Computed values

bare Mo(110), surface Mo atom (bonded to 10 Mo, and to O of the adsorbate; 0.1 Å above the adsorbate-free surface's top heavy atom; one of 2 alike) beside intact adsorbed MeSO3H, coverage 0.89 per nm² by r2SCAN ΔSCF on r2SCAN+rVV10 geometries (remark: its lab check passed, but had no case like this; at best metastable, as a reacted form is lower) => Mo 3d5/2 binding energy (referenced to the Fermi level, calibrated to one measured line) 227.81 eV, Mo 3d5/2 relative binding energy (substrate line set to zero) -0.09 eV, Mo 3d5/2 initial-state shift vs. the substrate line 0.06 eV, final-state relaxation term in BE(Mo 3d5/2) − BE(substrate Mo 3d5/2) -0.15 eV